First-principles data

Crystal & Space group & System & Method & Remark & Energy of substitution [eV] \\
\hline
iridium platinum nickel silicide Ir$_2$PtNiSi$_4$ & Pm & Sb on the Si site (site 2 of 4), 1 in 16 & PBE+rVV10L & doubtful: it includes the strain energy of another functional's geometry & 1.6 \\
intermetallic Li$_6$CdTl$_5$ & P3m1 & Ge on the Tl site (site 5 of 5), 1 in 15 & GGA-PBEsol & - & 0.1 \\
NiSi2 & Fm-3m & Ge substituting for Si, 1 in 16 & PET-MAD-S 1.6 (machine-learned potential) & - & 0.5 \\
HgCd$_2$SeTe$_2$ & P3m1 & Br on the Se site, 1 in 4 & revPBE & doubtful: it includes the strain energy of another functional's geometry & 0.3 \\